Calculated properties

1. HfZr2Ti5N4 in Pmm2, substitutional Nb impurity at the Ti site (site 4 of 4), 1-in-15 replacement: DFT (r2SCAN) unit cell dimension a 3.136 angstrom, length of lattice vector b 7.381 angstrom, unit-cell edge length c 7.147 angstrom, average distance from the impurity site to the 3 nearest atoms 2.172 angstrom, per-atom volume change ΔV/V0 0.336 %
2. CdZnSSe in Pmn2_1, substitutional As impurity at the Se site, 1-in-8 replacement: DFT (r2SCAN) unit cell dimension a 4.041 angstrom, length of lattice vector b 7.090 angstrom, unit-cell edge length c 6.689 angstrom, average distance from the impurity site to the 4 nearest atoms 2.458 angstrom, per-atom volume change ΔV/V0 -0.131 %
3. PdTeI2 in P21/m: r²SCAN+D3(BJ) unit cell dimension a 7.005 angstrom, length of lattice vector b 4.027 angstrom, unit-cell edge length c 9.344 angstrom, crystallographic density Dx 6.580 g cm⁻³, average nearest-neighbor distance ⟨dNN⟩ 2.787 angstrom, Te–neighbour distance averaged over the 3 closest atoms 2.685 angstrom
4. Cs2LiIrBr6 in P-3m1: hybrid DFT (HSE06) unit cell dimension a 7.664 angstrom, unit-cell edge length c 6.529 angstrom, crystallographic density Dx 4.722 g cm⁻³, average nearest-neighbor distance ⟨dNN⟩ 2.779 angstrom, shortest interatomic distance 2.502 angstrom